Calculated properties

Cu4 Ni1 Pt5 [#123] was studied in PET-OMat-S (machine-learned potential), where its bulk elastic modulus equals 190 GPa.